Computed values

| Compound | Space group | Case | Theory | Remark | Minimum optical phonon frequency ω_min at the Γ point (imaginary modes negative) [cm-1] |
|---|---|---|---|---|---|
| Zr8AlGa | P4/m | - | HSE | - | 76.87 |
| Hg3ZnTe4 | Amm2 | at 2 GPa | r²SCAN | - | 10.97 |
| Cu2CdSiSSe3 | Cm | - | PBE0 | - | 52.50 |
| tetragonal PbO2 | I4_1/amd | - | r²SCAN | - | 91.49 |
| Pd7Ag | Fm-3m | - | HSE | - | 92.98 |
| orthorhombic Cu2GeS3 | Imm2 | - | r²SCAN | - | 68.54 |
| monoclinic HgMg2SeTe2 | Cm | same cell size and shape as Cd2HgSeTe2 | r²SCAN | - | 35.22 |
| BeMn4Se2Te3 | Cm | - | GGA-PBEsol | not the ground state | 33.62 |